First-principles data

Within binary-encounter-Bethe (BEB) theory on Hartree-Fock orbitals with an ωB97M-V threshold, gaseous GeF2Cl (name: chlorodifluorogermyl radical) (remark: not checked against measurements) is found to have a Maxwellian EII rate coefficient at kT_e = 2 eV of 6.8e-17 m³/s, a Maxwellian EII rate coefficient at kT_e = 3 eV of 7.3e-16 m³/s, a Maxwellian EII rate coefficient at kT_e = 5 eV of 6.1e-15 m³/s and a Maxwellian EII rate coefficient at kT_e = 10 eV of 3.9e-14 m³/s.
gaseous CuCp2 (name: bis(cyclopentadienyl)copper) was studied in binary-encounter-Bethe (BEB) theory on Hartree-Fock orbitals with an ωB97M-V threshold (remark: not checked against measurements; its ionization threshold is unsure; Hartree-Fock's electronic state may differ from DFT's), where its Maxwellian EII rate coefficient at kT_e = 2 eV equals 1.3e-15 m³/s, its Maxwellian EII rate coefficient at kT_e = 3 eV equals 7.7e-15 m³/s, its Maxwellian EII rate coefficient at kT_e = 5 eV equals 3.9e-14 m³/s and its Maxwellian EII rate coefficient at kT_e = 10 eV equals 1.8e-13 m³/s.
gaseous NbCl5(AsH3) (name: (arsine)pentachloroniobium) was studied in binary-encounter-Bethe (BEB) theory on Hartree-Fock orbitals with an ωB97M-V threshold (remark: not checked against measurements; Hartree-Fock's electronic state may differ from DFT's), where its Maxwellian EII rate coefficient at kT_e = 2 eV equals 3.5e-16 m³/s, its Maxwellian EII rate coefficient at kT_e = 3 eV equals 3.6e-15 m³/s, its Maxwellian EII rate coefficient at kT_e = 5 eV equals 2.8e-14 m³/s and its Maxwellian EII rate coefficient at kT_e = 10 eV equals 1.6e-13 m³/s.
Within binary-encounter-Bethe (BEB) theory on Hartree-Fock orbitals with an ωB97M-V threshold, gaseous TaF5(py) (name: pentafluoro(pyridine)tantalum) (remark: not checked against measurements; Hartree-Fock's electronic state may differ from DFT's) is found to have a Maxwellian EII rate coefficient at kT_e = 2 eV of 1.3e-16 m³/s, a Maxwellian EII rate coefficient at kT_e = 3 eV of 1.4e-15 m³/s, a Maxwellian EII rate coefficient at kT_e = 5 eV of 1.2e-14 m³/s and a Maxwellian EII rate coefficient at kT_e = 10 eV of 8.3e-14 m³/s.
Within binary-encounter-Bethe (BEB) theory on Hartree-Fock orbitals with an ωB97M-V threshold, gaseous CrS3 (name: chromium trisulfide) (remark: not checked against measurements; its ionization threshold is unsure; Hartree-Fock's electronic state may differ from DFT's; spin-contaminated) is found to have a Maxwellian EII rate coefficient at kT_e = 2 eV of 3.9e-16 m³/s, a Maxwellian EII rate coefficient at kT_e = 3 eV of 3.1e-15 m³/s, a Maxwellian EII rate coefficient at kT_e = 5 eV of 1.9e-14 m³/s and a Maxwellian EII rate coefficient at kT_e = 10 eV of 9.6e-14 m³/s.
gaseous CoCp(PH3) (name: (cyclopentadienyl)(phosphine)cobalt) was studied in binary-encounter-Bethe (BEB) theory on Hartree-Fock orbitals with an ωB97M-V threshold (remark: not checked against measurements; Hartree-Fock's electronic state may differ from DFT's), where its Maxwellian EII rate coefficient at kT_e = 2 eV equals 1.2e-15 m³/s, its Maxwellian EII rate coefficient at kT_e = 3 eV equals 6.4e-15 m³/s, its Maxwellian EII rate coefficient at kT_e = 5 eV equals 3.1e-14 m³/s and its Maxwellian EII rate coefficient at kT_e = 10 eV equals 1.4e-13 m³/s.
Within binary-encounter-Bethe (BEB) theory on Hartree-Fock orbitals with an ωB97M-V threshold, gaseous ZnEtPh (name: ethyl(phenyl)zinc) (remark: not checked against measurements) is found to have a Maxwellian EII rate coefficient at kT_e = 2 eV of 7.9e-16 m³/s, a Maxwellian EII rate coefficient at kT_e = 3 eV of 5.4e-15 m³/s, a Maxwellian EII rate coefficient at kT_e = 5 eV of 3.1e-14 m³/s and a Maxwellian EII rate coefficient at kT_e = 10 eV of 1.5e-13 m³/s.
Within binary-encounter-Bethe (BEB) theory on Hartree-Fock orbitals with an ωB97M-V threshold, gaseous Zn(NEt2)2 (name: bis(diethylamido)zinc) (remark: not checked against measurements) is found to have a Maxwellian EII rate coefficient at kT_e = 2 eV of 1.3e-15 m³/s, a Maxwellian EII rate coefficient at kT_e = 3 eV of 7.5e-15 m³/s, a Maxwellian EII rate coefficient at kT_e = 5 eV of 4.1e-14 m³/s and a Maxwellian EII rate coefficient at kT_e = 10 eV of 2e-13 m³/s.
Within binary-encounter-Bethe (BEB) theory on Hartree-Fock orbitals with an ωB97M-V threshold, gaseous SnH3Br (name: bromotrihydridotin) (remark: not checked against measurements) is found to have a Maxwellian EII rate coefficient at kT_e = 2 eV of 3.2e-16 m³/s, a Maxwellian EII rate coefficient at kT_e = 3 eV of 2.6e-15 m³/s, a Maxwellian EII rate coefficient at kT_e = 5 eV of 1.7e-14 m³/s and a Maxwellian EII rate coefficient at kT_e = 10 eV of 7.8e-14 m³/s.
Within binary-encounter-Bethe (BEB) theory on Hartree-Fock orbitals with an ωB97M-V threshold, gaseous ZnCl(NEt2) (name: chloro(diethylamido)zinc) (remark: not checked against measurements) is found to have a Maxwellian EII rate coefficient at kT_e = 2 eV of 5.5e-16 m³/s, a Maxwellian EII rate coefficient at kT_e = 3 eV of 3.8e-15 m³/s, a Maxwellian EII rate coefficient at kT_e = 5 eV of 2.3e-14 m³/s and a Maxwellian EII rate coefficient at kT_e = 10 eV of 1.2e-13 m³/s.
gaseous BH3(AsH3) (name: (arsine)trihydridoboron) was studied in binary-encounter-Bethe (BEB) theory on Hartree-Fock orbitals with an ωB97M-V threshold (remark: not checked against measurements), where its Maxwellian EII rate coefficient at kT_e = 2 eV equals 1.7e-16 m³/s, its Maxwellian EII rate coefficient at kT_e = 3 eV equals 1.6e-15 m³/s, its Maxwellian EII rate coefficient at kT_e = 5 eV equals 1.1e-14 m³/s and its Maxwellian EII rate coefficient at kT_e = 10 eV equals 6e-14 m³/s.
Within binary-encounter-Bethe (BEB) theory on Hartree-Fock orbitals with an ωB97M-V threshold, gaseous ScS (name: scandium monosulfide) (remark: not checked against measurements; Hartree-Fock's electronic state may differ from DFT's) is found to have a Maxwellian EII rate coefficient at kT_e = 2 eV of 1.7e-15 m³/s, a Maxwellian EII rate coefficient at kT_e = 3 eV of 8.2e-15 m³/s, a Maxwellian EII rate coefficient at kT_e = 5 eV of 3.3e-14 m³/s and a Maxwellian EII rate coefficient at kT_e = 10 eV of 1.1e-13 m³/s.